Pb2Cs2BrCl5 (I4/mmm) by PBE+D3(BJ) -> calculated band gap 1.78 eV